1. SiOCH, modeled as methylated amorphous SiO2 with 2.8 Si-CH3 and 1.4 OH per nm², inhibitor layer of phenol (bound by phenol → C6H5O* + H*, opening a bond of the surface), 1.45 nm² cell: ωB97M-V//r2SCAN+rVV10 (remark: r2SCAN+rVV10 missed its lab check on layers' densities and losses; one patch of a glass that a learned potential made; the slab may have a lower form; this layer may not form) saturation uptake per unit area, until sites run out or further molecules gain over 0.5 eV less than the first 3.4 molecules per nm²
2. V_O complex with 2 N replacing 2 neighboring O, near the a-Al2O3/a-InGaZnO4 interface, 2.0 Å into the amorphous Al2O3 from interface 1: HSE06 (remark: one site in one model; the glass itself may hold the carrier; includes a wider rearrangement of the stack; this method missed its lab check) +4/+3 trap level above the valence band edge of amorphous InGaZnO4 0.32 eV, +3/+1 trap level above the valence band edge of amorphous InGaZnO4 1.69 eV